Compound; Space group; Case; experimental value; Functional; Result
TaNb2VO10; Pm; at 8 GPa; -; PET-MAD-S 1.6 (machine-learned potential); mean atomic volume 12.9 Å3/atom
Ga6P4AsSb; Cm; -; -; SevenNet-0 (machine-learned potential); mean atomic volume 22.4 Å3/atom
NiCdGa4Bi4; C222; -; -; PBEsol; formation enthalpy 0.09 eV atom⁻¹
WMoO6; -; atomically thin sheet, -2.4% uniaxial strain along a shortest lattice vector; -; r2SCAN; computed direct band gap 2.799 eV
MgGePBi; R3m; -; -; PBE; "lattice parameter a 3.614 Å; crystal density 5.312 g/cm³; mean nearest-neighbour distance 2.611 Å; shortest Mg–neighbor distance in the first coordination shell 2.532 Å; maximum first-shell bond length around magnesium 2.532 Å"
Ta3NbAl8; P3m1; -; -; PET-OMat-S (machine-learned potential); formation enthalpy -0.22 eV atom⁻¹
Ga4P3Sb; Amm2; -; -; HSE06; computed direct band gap 1.017 eV
Re2S3Se; P3m1; -; -; PBE; D(E) averaged from about 0.2 eV below to about 0.2 eV above EF 0.772 states/eV per atom
TaRuIrCo; Pmmm; -0.5% biaxial strain in the (100) plane; -; PBEsol; "D(E) averaged from about 0.2 eV below to about 0.2 eV above EF 0.822 states/eV per atom; Fermi velocity averaged over the Fermi surface 4.039 10⁵ m/s; strain-induced change in total energy 0.885 meV atom⁻¹; average in-plane stress (tensile positive) -2.146 GPa"
Sn6S5Se; P-3m1; -; -; MACE-MPA-0 (machine-learned potential); lowest optical phonon frequency at Γ (imaginary shown as negative) -30.76 cm^-1
WAs; I4_1md; on the lattice of TaAs; -; PBEsol; "D(E) averaged from about 0.2 eV below to about 0.2 eV above EF 0.685 states/eV per atom; Fermi velocity averaged over the Fermi surface 3.815 10⁵ m/s; G_VRH 72.55 GPa; E_Hill 189.6 GPa; elastic constant C11 251.3 GPa; elastic constant C12 143.9 GPa"
Pb2CaCl6; I4/mmm; -; -; PET-OMAD-S (machine-learned potential); formation enthalpy -1.44 eV atom⁻¹
SnGeS2; Pmn2_1; -; -; r²SCAN+rVV10; directionally averaged hole effective mass (harmonic mean) 0.321 mₑ
MnNbF7; P2_1/m; -; -; PBE+U; net magnetic moment μ 0.56 μB/atom
TaWMoN3; P-6m2; -; -; PET-OMAD-S (machine-learned potential); elastic constant C44 119.9 GPa
Pt; Fm-3m; -; density 21.4 g/cm³ (at STP), a = 3.923 Å (cubic, 300 K); PBE; "crystal density 20.71 g/cm³; mean nearest-neighbour distance 2.807 Å; lattice parameter a 3.970 Å; mean Pt-site bond distance (CN = 12) 2.807 Å"